## slab model of the monoclinic ZrO2 (-101) surface (P21/c, free-standing, 8 cation layers), H2O coverage of 3 per 35 Å² on each side
one-shot HSE06 on r2SCAN+rVV10 orbitals and geometries results
remark: the same calculation in r2SCAN+rVV10 missed its lab check
surface energy (mean of both faces, relative to the crystal and free H2O at 0 K): -0.2 J/m2
energy change from the bare film (per H2O taken up, negative if favorable): -1.161 eV

## free-standing (001) slab of nonpolar orthorhombic (Pbcn) HfO2 with 4 cation layers, indexing cell: 4.9 × 5.7 × 5.2 Å, adsorbates: none
LDA on r2SCAN+rVV10 geometries results
remark: not checked against measurements
surface energy (mean of both faces): 1.9 J/m2
energy relative to the bulk monoclinic (P21/c) phase: 995.2 meV per cation
energy of the crystal that it was cut from relative to the bulk monoclinic (P21/c) phase: 184.9 meV per cation
magnitude of the difference between its faces' vacuum levels: 0.00 eV

## slab model of the monoclinic Hf0.5Zr0.5O2 (-101) surface (P21/c, free-standing, 8 cation layers), Hf planes alternating with Zr planes, no capping or adsorbates
r2SCAN+rVV10 results
remark: not checked against measurements
surface energy (mean of both faces): 1.7 J/m2
energy relative to the bulk monoclinic (P21/c) phase: 471.9 meV per cation
magnitude of the difference between its faces' vacuum levels: 0.00 eV

## freestanding (110)-oriented rutile TiO2 (P42/mnm) film 4 cation layers thick, under -2% biaxial strain, clean surfaces
r2SCAN+rVV10 results
remark: not checked against measurements
surface energy (mean of both faces, relative to the equally strained crystal): 0.8 J/m2
magnitude of the difference between its faces' vacuum levels: 0.00 eV

## orthorhombic HfSi(1 1 0) in No. 62, outer planes as cut: Si/Si/Hf/Hf at depths of 0.0/0.3/0.7/1.2 Å, axes: 6.9 × 3.8 × 5.2 Å
RPBE//rev-vdW-DF2 results
remark: not checked against measurements
surface energy (at mid-range chemical potentials): 1.6 J/m2